DFT results

crystal	symmetry	system	functional	remark	result	measured
SnTi2Sc	Cmcm, no. 63	-	r2SCAN meta-GGA	-	volume per atom 20.5 Å³ per atom	-
Ti3Sr4O10	I4/mmm, no. 139	-	r2SCAN meta-GGA	-	D_calc 5.06 g/cc; energy relative to competing phases -1 meV atom⁻¹; cohesive energy of the solid 6.33 eV atom⁻¹	-
LaBa3O4	C2/m, no. 12	-	r2SCAN meta-GGA	-	volume per atom 20.2 Å³ per atom	-
GaAlSe3	Cc	-	r2SCAN meta-GGA	-	volume per atom 25.2 Å³ per atom	-
PtPb2O4	P4_2/mbc, no. 135	temperature: 300	Boltzmann equation in the hybrid HSE06	-	average lattice thermal conductivity at 300 K from the Boltzmann transport equation (HSE06) 3.59 W/(m·K); HSE06 Boltzmann-transport lattice thermal conductivity κl along the poorest-conducting direction at 300 K 2.28 W/(m·K); anisotropy factor κ_lat(max)/κ_lat(min) at T = 300 K from the BTE with the HSE06 hybrid functional 2.71; average phonon linewidth as a percentage of frequency at 300 K from a BTE calculation at the HSE06 level 2.17 %; relative weight of the Wigner coherence term in κ_lat at 300 K (BTE with the HSE06 hybrid functional) 5.80 %	-
GaY3Se2	Immm, no. 71	-	r2SCAN meta-GGA	-	volume per atom 24.7 Å³ per atom	-
Mo3N2	C2/m	-	r2SCAN meta-GGA	-	D_calc 9.38 g/cc; energy relative to competing phases 39 meV atom⁻¹; cohesive energy of the solid 5.69 eV atom⁻¹; electronic DOS g(EF) 0.22 per eV per atom	-
AlCuTb	P-62m, no. 189	-	r2SCAN meta-GGA	4f moments left out	magnetic moment 0.00 μ_B/atom	saturation moment per atom = 2.47 μB (Fe2P type, printed per rare-earth atom)
(1 0 1)-oriented HgMgSe2 surface	I-42d, no. 122	-	r2SCAN meta-GGA	-	surface energy σ 0.44 J/m²	-
NbHf4Ge4	Pnma, no. 62	-	r²SCAN, harmonic	-	maximum phonon wavenumber at the r2SCAN level 285 cm⁻¹; r2SCAN frequency of the softest cell-doubling mode (imaginary shown as negative) 30 cm⁻¹; r2SCAN ratio of the top to the bottom of the first phonon gap (1 if gapless) 1.04; RMS displacement of Ge along one axis at 0 K (r2SCAN) 0.037 Å; Ge phonon band center from r2SCAN 195 cm⁻¹; Ge-sublattice mean force constant at the r2SCAN level 176 N/m	-
CrGeO4	Cmmm, no. 65	-	r2SCAN meta-GGA	-	direction-averaged CLTE at 300 K (full QHA with r2SCAN) 5.6 ×10⁻⁶ K⁻¹; absolute ratio of negative- to positive-Grüneisen mode contributions to thermal expansion at 300 K, calculated with r²SCAN 1 %; mean thermal pressure coefficient over 300–1000 K (r2SCAN) 4.80 MPa/K	-
Ba3CoC3N3	P6_3/m, no. 176	-	r2SCAN meta-GGA	-	volume per atom 20.6 Å³ per atom	-
KLuO2	R-3m	-	HSE06, of the electrons alone, at long wavelengths	-	birefringence 0.121; refractive index (RI) 1.800	-
Ba2Lu2O5	Ima2	-	r²SCANh	-	formation energy per atom -3.38 eV atom⁻¹	-
(1 1 1)-oriented MnBa2Te3 surface	Pnma, no. 62	-	r2SCAN meta-GGA	-	surface energy σ 0.45 J/m²	-
defect chalcopyrite Al2HgS4	-	-	BSE on r²SCAN	-	S K-edge XLD 0.05 Mb; energy of the first S K-edge peak below the conduction band minimum (BSE) 0.5 eV	-
InNaSi2O6 pyroxene	-	-	r²SCAN+rVV10	-	D_calc 4.18 g/cc; energy relative to competing phases -28 meV atom⁻¹; cohesive energy of the solid 5.74 eV atom⁻¹	density = 4.13 g/cm³ (pyroxene, calculated from X-ray cell)
In5AgSe8	P-42m, no. 111	temperature: 300, mass of: Ag, mass: 54.0	Boltzmann equation in r²SCAN+rVV10, with Ag's mass set to 54	-	share of κ_lat due to interband phonon tunnelling at 300 K (r2SCAN, Boltzmann equation, mass substitution on one element) 5.89 %; relative weight of four-phonon processes in the scattering of heat-conducting phonons at 300 K after changing the mass of one atomic species (r2SCAN Boltzmann transport) 21.4 %; phonon MFP at 50% κL accumulation at 300 K from the r2SCAN BTE with the atomic mass of one element modified 29.6 nm; r2SCAN phonon thermal conductivity in the a direction at 300 K from Boltzmann transport theory with one element's mass artificially altered 2.73 W/(m·K); b-axis lattice thermal conductivity at 300 K (BTE, r2SCAN) with the atomic mass of one element changed 2.73 W/(m·K); κL along c at 300 K (r2SCAN BTE, mass of one atomic species changed) 1.12 W/(m·K)	-
spinel CdTm2S4	-	-	BSE on r²SCAN	-	S K-edge XLD 0.00 Mb; energy of the first S K-edge peak below the conduction band minimum (BSE) -3.8 eV	-
IrSnSe	P2_1/c, no. 14	-	a photodiode's simulation (drift-diffusion, with HSE06's gap and carriers and r²SCAN's spectrum)	-	photodiode 3 dB bandwidth 27.05 GHz; bandwidth-efficiency product (BEP) 27.05 GHz; saturation current density J_sat 9300.9 A/cm²	-
CaRe2Si2	Imma	-	r2SCAN meta-GGA	-	r2SCAN electron-phonon resistivity at 300 K in the lowest-resistivity direction 27.94 μΩ-cm	-
CuC2N3	Cmcm, no. 63	-	rev-vdW-DF2	-	D_calc 2.64 g/cc; energy relative to competing phases 336 meV atom⁻¹	-
Ir4CaSi3	P4/mmm, no. 123	-	anisotropic Eliashberg theory in r²SCAN	-	r2SCAN superconducting critical temperature from the anisotropic Eliashberg equations 0.0 K	-
VAgCaO4	Pnma, no. 62	-	r²SCAN+U	-	high-frequency relative permittivity 4.08; lowest optical phonon frequency 24 cm⁻¹; max. Gamma-point phonon frequency (incl. LO/TO splitting) 914 cm⁻¹; greatest of the three principal refractive indices 2.12; max. principal BEC of V 4.04 e	-